Simulation summary

TaC (space group P6<sub>3</sub>/mmc, #194) by DFT-PBE -> formation enthalpy -0.47 eV atom⁻¹ [experiment: TaC (Fm-3m): formation enthalpy -142.7 kJ/mol (298.15 K)]
GeBiTe<sub>2</sub> (space group R-3m, #166) by PW91 -> density of states within about 0.4 eV of the Fermi energy 0.452 states/eV per atom
RuNiCl<sub>6</sub>, two-dimensional crystal, +1% in-plane biaxial strain by DFT (LDA) -> ionisation energy 6.28 eV
WHfS<sub>4</sub> (space group P-3m1, #164) by DFT (r2SCAN) (remark: doubtful: it includes the strain energy of another functional's geometry) -> formation enthalpy -1.17 eV atom⁻¹